Simulation summary

crystal  symmetry  case  method  result
InGa2Al2N5  R3m  -  r²SCAN  lattice constant a 3.210 Å; unit cell dimension c 39.72 Å; mass per unit volume 5.317 g/cc; ⟨dNN⟩ 1.931 Å; d_min(Al–first shell) 1.855 Å; distance from Al to its farthest first-shell neighbor 1.948 Å
silica  P6422  +1% axial strain in the [11-20] direction  non-SCC DFTB (tight binding)  ΔE vs. the undeformed cell 0.501 meV atom⁻¹; uniaxial stress (+ tensile, − compressive) 1.246 GPa
FeNiSi4  P4/mmm  -  GGA-PBE  average volume per atom 13.1 Å3/atom
NbTiC  P3m1  -  GGA-PBEsol  electronic density of states near the Fermi level (within about 0.2 eV) 1.017 states/eV per atom; average Fermi velocity 2.510 10⁵ m/s